Computed values

1. B<sub>2</sub>AsP (P-4m2, No. 115), (4,4) superlattice: r²SCAN conduction-band effective mass 0.34 m_0
2. Nb<sub>2</sub>B<sub>3</sub> (Cmcm, No. 63): PBEsol+DMFT max. long-lived d moment (PM state) 0.090 Bohr magnetons, largest equal-time local magnetic moment of any d shell 1.682 Bohr magnetons, ratio of the quasiparticle effective mass to the band mass 1.062